First-principles data

| formula | space group | functional | remark | mixing enthalpy with respect to I-4 InGa₂AlAs₄ and I-4 InSb₂AlAs₄ [meV/atom] |
|---|---|---|---|---|
| InGaSbAlAs₄ | I-4 | PBEsol | doubtful: the cell and its end members may not have kept one structure | 39.98 |